DFT results

r2SCAN run on YBi2WO8 (Cmmm, #65) finished: width of the photon-energy range with hyperbolic dispersion = 0.17 eV, mean imaginary dielectric constant ε₂ due to interband transitions at wavelengths of 800 to 2500 nm = 2.3
r2SCAN run on Nb6VZn (I4/mmm, #139) finished: distance between the nearest niobium and vanadium atoms = 2.79 Å, distance between the nearest niobium and zinc atoms = 2.79 Å, Nb–Nb nearest-neighbor distance = 2.81 Å
r2SCAN run on V2WP3 (Pmc2_1, #26) finished: modulus of rigidity = 117 GPa, Young's modulus E = 286 GPa, negative ratio of transverse to axial strain = 0.22, ρ_calc = 7.64 g/cc, bulk modulus = 172 GPa, universal anisotropy index (5G_V/G_R + K_V/K_R − 6) = 0.29
r2SCAN run on BiMgVO5 (P2_1/c, #14) finished: Mg quadrupolar coupling constant C_Q (absolute value) = 3.54 MHz, Mg NQR frequency ν_NQR (highest line) = 0.991 MHz, vanadium electric field gradient (V_zz) = 2.37 ×10²¹ V/m², electric field gradient asymmetry η at the vanadium nucleus = 0.49, V quadrupolar coupling constant C_Q (absolute value) = 2.97 MHz, V NQR frequency ν_NQR (highest line) = 0.621 MHz
r2SCAN run on Ca2Pd2In3 (C2/m, #12) finished: C44 = 50.1 GPa, C55 = 30.2 GPa, C66 = 24.5 GPa, C15 = 1.8 GPa, C25 = 0.3 GPa, C35 = 20.2 GPa
r2SCAN run on CeRuSi3 (I4mm) finished: mean atoms-in-molecules (AIM) charge on Ce = 1.52 e, mean atoms-in-molecules (AIM) charge on Ru = -1.48 e, mean atoms-in-molecules (AIM) charge on Si = -0.01 e
r²SCAN shifted to the HSE06 gap run on Na4Rh3IrS8 (R-3m) finished: ordinary-ray index of refraction at a wavelength of 589 nm = 3.80, refractive index for 589 nm light polarised parallel to the c-axis = 3.05
r2SCAN run on Sr5Rh2 (C2/c, #15) (remark: metallic, and in good metals electrons carry most of the heat) finished: K/μ = 1.94, longitudinal sound velocity = 3.20 km/s, shear wave velocity = 1.77 km/s, mean sound speed = 1.97 km/s, Debye temperature θ_D = 181 K, minimum lattice thermal conductivity κ_min = 0.36 W/(m·K)
r2SCAN run on NaCaFeH6 (F-43m, #216) finished: hull distance = 45 meV per atom, cohesive energy = 2.77 eV/atom, ρ_calc = 2.39 g/cc
r²SCAN+rVV10 run on CuAlI2Br2 (C2) finished: electron effective mass m* = 0.38 mₑ
r2SCAN run on Li8CdTl3 (Cm, #8) finished: wavelength of the reflectance dip = 480 nm, reflectance at the dip = 43 %
r2SCAN run on Sc2MgZn5 (Amm2, #38) finished: C44 = 38.6 GPa, C55 = 36.7 GPa, C66 = 63.8 GPa